{"formula": "Pd8Pt4Ti3Zr", "sg": "I4/mmm", "xc": "r2SCAN", "formation energy referenced to the P4/mmm phases of ZrPtPd2 and TiPtPd2 [meV/atom]": 3.874}